Calculated properties

Task: estimate the PW91 result for TiW [Pm$\bar{3}$m] (-1% equibiaxial strain in (001)).
Answer: mean density of states in a window of roughly ±0.2 eV centred on E$_F$ 1.684 states/eV per atom, average Fermi velocity 4.398 10⁵ m/s, strain energy 1.423 meV/atom and mean in-plane stress σ$_∥$ (positive = tensile) -1.623 GPa

Q: What does r²SCAN give for Pt$_2$Ni$_2$Ga$_3$Al$_3$ [Pm] (+3% equibiaxial strain in (001))?
A: The mean density of states in a window of roughly ±0.2 eV centred on E$_F$ is 0.217 states/eV per atom.